First-principles data

1. CaIr$_{2}$P$_{2}$ (space group I4/mmm), spin-unpolarized: r²SCAN energy of formation -0.85 eV per atom
2. BCrNi (space group Cmcm): r²SCAN energy of formation -0.23 eV per atom
3. CrO$_{3}$Sb (space group R3c): r²SCAN+rVV10 energy of formation -1.85 eV per atom
4. Cl$_{4}$Te$_{2}$W (space group Cm), spin-unpolarized: r²SCAN+D4 energy of formation -0.59 eV per atom
5. cubic spinel cobalt ferrite: r²SCAN energy of formation -1.52 eV per atom [experiment: formation enthalpy -1089 kJ/mol, or -1.6119 eV/atom (298 K)]
6. SnGeSeS (space group R3m): r²SCAN+rVV10 energy of formation -0.30 eV per atom
7. Cr$_{5}$RbTe$_{8}$ (space group C2/m): r²SCAN energy of formation -0.58 eV per atom
8. FeMo$_{2}$O$_{7}$ (space group P6$_{3}$/m): r²SCAN+U energy of formation -1.84 eV per atom